Computed values

With r2SCAN+D3(BJ), we obtain for a two-dimensional crystal of BaSbSe₂F [No. 14] (number of layers: 2) a cleavage energy of 0.34 J/m2.
With PBEsol, we obtain for the (001) surface of BaPdIn [C2/m] (22.8 Å film) a vacuum work function of 2.30 eV.